DFT results

formula  symmetry  case  method  remark  energy relative to the P63/mmc structure [meV/atom]
C  R-3m  started as R-3m (form 1)  LDA (VWN)  doubtful: it includes the strain energy of another functional's geometry  3.48
rock-salt BN  -  -  DFT (LDA)  -  1649